crystal & symmetry & system & theory & remark & principal ²⁹Si hyperfine value (smallest in size) [MHz] & principal ²⁹Si hyperfine value (middle in size) [MHz] & principal ²⁹Si hyperfine value (largest in size) [MHz] \\
\hline
diamond cubic elemental silicon & - & Sn–F defect pair (Sn$_{Si}$–F$_{i}$), charge 0, spin 1/2, about Cs symmetry, nucleus: Si with 4 Si at 2.36 Å, 4.45 Å from the atom with the most spin, mean of 3 alike & HSE06 & this charge is never the stable one; probably depends on the cell's size; the isotropic part lacks core polarization & -29.9 & -30.4 & -30.8 \\
β-Si3N4 & P63/m & interstitial C, charge +1, spin 1/2, about C1 symmetry, nucleus: Si with 3 N at 1.71 to 1.74 Å and 1 C at 1.82 Å, 1.82 Å from the atom with the most spin & HSE06 & the isotropic part lacks core polarization & 38.7 & 42.0 & 47.6 \\